bixbyite diindium trioxide (Ia-3), interstitial fluorine neighboring gallium substituting for indium
functional: r2SCAN
remark: Ga_In–F_i can rearrange into a lower defect
transition level above valence band (0/-1): 0.49 eV

(110) monoclinic ordered AgAlSe0.5S1.5 surface (C2), Se termination above Al, from the bulk band edges
functional: HSE06
electron affinity: 3.84 eV

tetragonal La2O2Te (lanthanum oxytelluride) (I4/mmm), (001) surface plane, a half-occupied layer of Te termination above La, from the bulk band edges
functional: HSE06
electron affinity: 3.60 eV

alpha-quartz silicon(IV) oxide, interstitial hydrogen neighboring an oxygen vacancy
functional: PBE0
remark: v_O–H_i(+3) is lower with its parts further apart; v_O–H_i(+3) may not be converged
transition level above valence band (+3/+1): 1.60 eV

triclinic AgGaS5Zn3 (P1), antisite zinc on the gallium sublattice, 1a position with (x, y, z) = (0.01, 0.19, 0.6)
functional: r2SCAN with HSE06 band edges
remark: further charges may be stable
transition level above valence band (+1/-1): 0.22 eV
transition level below conduction band (+1/-1): 2.63 eV

Ga2Te2Se (Cc), (201) surface, ending in Se over Ga (out of GaTe) and Te and, on the other side, ending in Te (out of GaTe) over Ga, Te, GaTe and Ga
functional: r2SCAN+rVV10
mean surface energy: 0.44 J/m²
mean tensile surface stress averaged over directions: -0.1 N/m

monoclinic AsBiIr2Ti2 (Pm), titanium vacancy, 1b site (0.61, 0.5, 0.88)
functional: r2SCAN with HSE06 band edges
remark: further charges may be stable
unpaired electrons (charge +1): 1
unpaired electrons (charge -3): 1
unpaired electrons (charge -4): 0.00

triclinic AgP2Se6V (P1)
functional: r2SCAN+rVV10
calculated band gap: 0.51 eV